crystal; case; functional; remark; result
hydrogenated amorphous silicon carbide (SiC:H) with 42% H (modelled as Si40C44H60); one Ne atom, at one cell's bottleneck, in a ring of 9 Si and 9 C atoms, centred 1.67 Å from the nearest atom of the undisturbed glass, closest contact Ne to H 2.05 Å; PBE0-D3(BJ) on r2SCAN+rVV10 geometries; "not checked against measurements; the glass is a bond-switching model"; "gas permeation barrier, taken as the maximum insertion energy along the easiest path through the glass with respect to the free gas 0.94 eV; ETS − E_min for diffusion (TS: highest point of the easiest path through the glass, min: lowest-energy site) 1.04 eV"
organosilicate glass (SiCOH) with 25% of its bridges as Si-CH2-Si (Si32C16O48H32 model); one HF molecule; r2SCAN on r2SCAN+rVV10 geometries; "not checked against measurements; the glass is a bond-switching model"; "median permeation activation energy EP (5 cells, maximum along the most favorable pathway through the glass, measured from the free gas) -0.02 eV; median percolation barrier for diffusion through 5 glass cells, each measured from its deepest site 0.45 eV"
hydrogenated amorphous silicon (a-Si:H) containing 10% hydrogen (H12Si108 supercell); one CH4 molecule, bottleneck in one amorphous cell, ringed by 16 Si atoms, centred 1.46 Å from the closest atom of the unperturbed matrix, shortest contact d(H–H) = 1.82 Å; r2SCAN+rVV10; "not checked against measurements; a learned potential made the glass"; "gas permeation barrier, taken as the maximum insertion energy along the easiest path through the glass with respect to the free gas 2.15 eV; ETS − E_min for diffusion (TS: highest point of the easiest path through the glass, min: lowest-energy site) 1.92 eV; ΔE_ZPE for the barrier to permeation 0.12 eV"
Si4O5N2 in the amorphous state; one Cl2 molecule, at one cell's limiting aperture, a ring window of 6 Si, 1 N and 5 O atoms, centered 1.95 Å from the closest atom of the undeformed glass, nearest contact Cl–O 2.65 Å; r2SCAN on r2SCAN+rVV10 geometries; "not checked against measurements; a learned potential made the glass; for the intact gas, which may also react with the glass"; "gas permeation barrier, taken as the maximum insertion energy along the easiest path through the glass with respect to the free gas 3.06 eV; ETS − E_min for diffusion (TS: highest point of the easiest path through the glass, min: lowest-energy site) 3.11 eV"
amorphous SiO2 of low density; one CO molecule, at one cell's bottleneck, in a ring of 10 Si and 10 O atoms, centred 2.86 Å from the nearest atom of the undisturbed glass, closest contact O to O 2.92 Å; PBE0-D3(BJ) on r2SCAN+rVV10 geometries; "not checked against measurements; the glass is a bond-switching model"; "gas permeation barrier, taken as the maximum insertion energy along the easiest path through the glass with respect to the free gas -0.17 eV; ETS − E_min for diffusion (TS: highest point of the easiest path through the glass, min: lowest-energy site) 0.15 eV"
hydrogenated a-SiCN containing 21 atom % H (Si46N32C26H28 supercell); one Kr atom, site: bottleneck of one cell, ring atoms: 6 Si, 3 C, 3 N, center to nearest atom of undisturbed glass: 1.18 Å, closest contact: Kr–H 2.02 Å; PBE0-D3(BJ) on r2SCAN+rVV10 geometries; "not checked against measurements; the glass is a bond-switching model"; "gas permeation barrier, taken as the maximum insertion energy along the easiest path through the glass with respect to the free gas 5.50 eV; ETS − E_min for diffusion (TS: highest point of the easiest path through the glass, min: lowest-energy site) 5.66 eV"
OSG (SiCOH) with two methyl groups per three Si atoms (modeled as Si27C18O45H54); one N2 molecule, at the limiting aperture of a single model cell, centered 1.9 Å from the closest atom of the undeformed glass, with a nearest contact of 2.29 Å from diffusant N to network H; r2SCAN+rVV10; "not checked against measurements; the glass is a bond-switching model"; "gas permeation barrier, taken as the maximum insertion energy along the easiest path through the glass with respect to the free gas 0.53 eV; ETS − E_min for diffusion (TS: highest point of the easiest path through the glass, min: lowest-energy site) 0.71 eV; ΔE_ZPE for the barrier to permeation 0.04 eV"
MgSiO3 in the amorphous state; one H2 molecule, at one cell's limiting aperture, a ring window of 3 Mg, 3 Si and 6 O atoms, centered 1.1 Å from the closest atom of the undeformed glass, nearest contact H–O 1.69 Å; r2SCAN on r2SCAN+rVV10 geometries; "not checked against measurements; a learned potential made the glass; bonds of the glass change"; "gas permeation barrier, taken as the maximum insertion energy along the easiest path through the glass with respect to the free gas 1.41 eV; ETS − E_min for diffusion (TS: highest point of the easiest path through the glass, min: lowest-energy site) 1.27 eV"
Si2N2O in the amorphous state; one H2 molecule, at one cell's limiting aperture, a ring window of 6 Si, 2 N and 4 O atoms, centered 1.97 Å from the closest atom of the undeformed glass, nearest contact H–O 2.13 Å; rev-vdW-DF2 on r2SCAN+rVV10 geometries; "not checked against measurements; a learned potential made the glass"; "gas permeation barrier, taken as the maximum insertion energy along the easiest path through the glass with respect to the free gas 1.09 eV; ETS − E_min for diffusion (TS: highest point of the easiest path through the glass, min: lowest-energy site) 1.29 eV"
H-free amorphous silicon oxycarbide with 9 at.% C (Si42C10O64 model); one CH4 molecule, at one cell's limiting aperture, a ring window of 8 Si, 2 C and 6 O atoms, centered 1.42 Å from the closest atom of the undeformed glass, nearest contact H–O 2.03 Å; PBE0-D3(BJ) on r2SCAN+rVV10 geometries; "not checked against measurements; the glass is a bond-switching model"; "gas permeation barrier, taken as the maximum insertion energy along the easiest path through the glass with respect to the free gas 4.32 eV; ETS − E_min for diffusion (TS: highest point of the easiest path through the glass, min: lowest-energy site) 4.70 eV"
Si30C10O55H30 model of organosilicate glass (SiCOH) with a methyl-to-silicon ratio of 1:3; one He atom, bottleneck of one cell, ring atoms: 9 Si and 9 O, center to nearest atom of unperturbed glass: 2.13 Å, shortest contact: 2.21 Å for He–H; r2SCAN+rVV10; "not checked against measurements; the glass is a bond-switching model; the top is approximate, as no saddle converged"; "gas permeation barrier, taken as the maximum insertion energy along the easiest path through the glass with respect to the free gas 0.06 eV; ETS − E_min for diffusion (TS: highest point of the easiest path through the glass, min: lowest-energy site) 0.09 eV; ΔE_ZPE for the barrier to permeation 0.03 eV"
a-SiO2 with OH:Si = 1:6 (Si36O75H6 cell); one HCl molecule, at the limiting aperture of a single model cell, centered 0.51 Å from the closest atom of the undeformed glass, with a nearest contact of 1.60 Å from diffusant H to network O; rev-vdW-DF2 on r2SCAN+rVV10 geometries; "not checked against measurements; the glass is a bond-switching model; the top is approximate, as no saddle converged"; "gas permeation barrier, taken as the maximum insertion energy along the easiest path through the glass with respect to the free gas 0.74 eV; ETS − E_min for diffusion (TS: highest point of the easiest path through the glass, min: lowest-energy site) 1.09 eV"
sp²-bonded amorphous BN; one Kr atom, at the bottleneck of one cell, in a ring of 7 B and 7 N atoms, centered 1.55 Å from the nearest atom of the unperturbed glass, shortest contact Kr–B 2.43 Å; r2SCAN on r2SCAN+rVV10 geometries; "not checked against measurements; the glass is a bond-switching model; bonds of the glass change"; "gas permeation barrier, taken as the maximum insertion energy along the easiest path through the glass with respect to the free gas 5.07 eV; ETS − E_min for diffusion (TS: highest point of the easiest path through the glass, min: lowest-energy site) 4.99 eV"
a-SiBCN containing 8 at.% H (Si28B24N54C8H10 cell); one Ne atom, bottleneck in one cell, ring of 6 Si + 3 B + 2 C + 7 N, center 1.53 Å from the closest atom of the pristine glass, closest contact d(Ne–H) = 1.89 Å; r2SCAN+rVV10; "not checked against measurements; the glass is a bond-switching model"; "gas permeation barrier, taken as the maximum insertion energy along the easiest path through the glass with respect to the free gas 0.39 eV; ETS − E_min for diffusion (TS: highest point of the easiest path through the glass, min: lowest-energy site) 0.56 eV; ΔE_ZPE for the barrier to permeation 0.02 eV"
ZrO2 in the amorphous state; one N2 molecule, single-cell bottleneck in a ring containing 5 zirconium and 5 oxygen atoms, center-to-nearest-atom distance 1.2 Å in the pristine glass, closest approach 2.21 Å between N and O; rev-vdW-DF2 on r2SCAN+rVV10 geometries; "not checked against measurements; a learned potential made the glass; bonds of the glass change; for the intact gas, which may also react with the glass"; "gas permeation barrier, taken as the maximum insertion energy along the easiest path through the glass with respect to the free gas 4.74 eV; ETS − E_min for diffusion (TS: highest point of the easiest path through the glass, min: lowest-energy site) 3.67 eV"
amorphous Al2O3; one Ar atom, at one cell's bottleneck, in a ring of 5 Al and 5 O atoms, centred 1.9 Å from the nearest atom of the undisturbed glass, closest contact Ar to Al 2.46 Å; r2SCAN+rVV10; "not checked against measurements; a learned potential made the glass; bonds of the glass change"; "gas permeation barrier, taken as the maximum insertion energy along the easiest path through the glass with respect to the free gas 4.88 eV; ETS − E_min for diffusion (TS: highest point of the easiest path through the glass, min: lowest-energy site) 3.79 eV; ΔE_ZPE for the barrier to permeation 0.04 eV"